First-principles data

CuZnGaF6 in #163 | DFT (r2SCAN) | density: 4.83 g/cm³
Rb6Si10O23 in #38 | DFT (r2SCAN) | density: 3.09 g/cm³
NiVO4 in #63 | r2SCAN+U | density: 4.30 g/cm³
C12H15ClO3S in #5 | r2SCAN+rVV10 | density: 1.49 g/cm³
Hf2PdZn2 in #127 | DFT (r2SCAN) (remark: elastically unstable) | density: 11.5 g/cm³
VNi6Zn5 in #65 | DFT (r2SCAN) | density: 8.68 g/cm³
paramontroseite vanadium dioxide | r2SCAN+U | density: 4.30 g/cm³; vs measured: density = 4 g/cm³ (paramontroseite, orthorhombic)
Bi3AlO6 in #36 | DFT (r2SCAN) | density: 8.32 g/cm³
Zr2Sb2S7 in Imm2 | r2SCAN+rVV10 | density: 3.83 g/cm³
AgMg(SO4)2 in #12 | DFT (r2SCAN) | density: 3.66 g/cm³
Cu2GeF6 in #136 | DFT (r2SCAN) | density: 4.66 g/cm³
SrGeRuO5 in #15 | DFT (r2SCAN) | density: 5.52 g/cm³